MgTiIrGa (F$\bar{4}$3m), uniaxial strain ε = +1% along [111] | PBEsol | calculated bandgap 1.0 eV